hybrid DFT (HSE06) gives LuZrF6 (Fm-3m) a formation energy from the elements of -3.77 eV per atom.
DFT (r2SCAN) gives Fe5Ga (Cmmm, #65) a lowest optical phonon frequency at Γ (imaginary shown as negative) of 106.8 cm^-1.
WC predicts that InGa2N2As (Cm, #8) has a near-Fermi-level density of states (DOS, window half-width ≈ 0.4 eV) of 0.047 states/eV per atom.
DFT-PBEsol gives lanthanum oxide (R-3, #148) a computed lowest direct band-gap energy E_dir of 3.766 eV. When La2O3 (C-form, Ia-3) is measured, the optical gap is 5.6 eV (film, onset of strong absorption, UV absorption edge).
DFT-PBEsol predicts that magnesium orthosilicate (P-3m1, #164) has a computed lowest direct band-gap energy E_dir of 4.681 eV. As measured, Mg2SiO4 (forsterite, Pnma) has a band gap of 8.7 eV (300 K, normal-incidence specular reflectance).
MS0 predicts that RbK2LaI6 (R3, #146) (remark: doubtful) has a mh* (harmonic average over directions) of 7.170 m_0.
DFT (r2SCAN) predicts that Ta6MoRh (Cmmm) has a formation energy from the elements of -0.20 eV per atom.
r2SCAN+rVV10 gives Ga3Al2P2Sb3 (R3m, #160) (+6.75% [11-20]/[1-100] shear strain) an energy difference ΔE with respect to the unstrained lattice of 15.42 meV/atom and a τ_shear of 2.748 GPa.
DFT-PBEsol predicts that SrNi3ZnAl (P2/m) has an electron-phonon resistivity at 300 K of 17.2 μΩ-cm.
MACE-MPA-0 (machine-learned potential) gives K2CaIBr3 (Cm, #8) (+3% uniaxial deformation along [010], cell otherwise fixed) an energy difference ΔE with respect to the unstrained lattice of 2.981 meV/atom and a uniaxial stress σ (positive in tension) of 0.846 GPa.
DFT (r2SCAN) predicts that CuSbAs2 (I-42d) has a lowest optical phonon frequency at Γ (imaginary shown as negative) of 65.03 cm^-1.
DFT (r2SCAN) gives Mg2HfO4 (C2/m) (-2.25% biaxial strain in the (100) plane) a cell volume per atom of 12.5 Å3/atom.
hybrid DFT (HSE06) predicts that ScZrCo2 (Cmmm, #65) has a cell volume per atom of 16.7 Å3/atom.
hybrid DFT (HSE06) predicts that Ga2AlB2As5 (Cm, #8) has a formation energy from the elements of -0.20 eV per atom.
DFT-PBEsol gives Zr5Pt3 (P-4m2, #115) a formation energy from the elements of -0.76 eV per atom.
DFT (r2SCAN) predicts that VW2N3 (Cm, #8) has an electron-phonon resistivity at 300 K of 18.6 μΩ-cm.